According to PBEsol on HSE06 geometries, N on O's site next to Na on Mg's site in MgO [Fm-3m] (charge -1, spin 1/2, about C4v symmetry, nucleus: Mg with 5 O at 2.09 to 2.14 Å and 1 N at 2.12 Å, 2.12 Å from the atom with the most spin, mean of 4 alike) (remark: the isotropic part lacks core polarization) has a ²⁵Mg Fermi contact term a_iso of 3.49 MHz and a ²⁵Mg axial hyperfine parameter b (A∥ = a + 2b) of -0.20 MHz.